Calculated properties

Task: estimate the PBEsol result for BaEuZn$_{4}$Si$_{3}$Ge (space group Amm2) (m/n superlattice, m = 1, n = 1).
Answer: average distance from Ba to its 16 nearest neighbors 3.324 Å